DFT results

Crystal	System	Functional	Remark	Anisotropic hf constant b(¹⁸¹Ta) (defined by A∥ = a + 2b) [MHz]
monoclinic hafnia	complex formed by Ta at the Hf position and Zr at the Hf position (Ta$_{Hf}$–Zr$_{Hf}$), charge -1, spin 1, about C1 symmetry, nucleus: Ta with 7 O at 2.10 to 2.26 Å, part of the defect and with the most spin	DD-PBE0 on HSE06 geometries	transition-metal guests' couplings missed their lab check; the orbital term is left out, and may be large; the isotropic part lacks core polarization	-19.2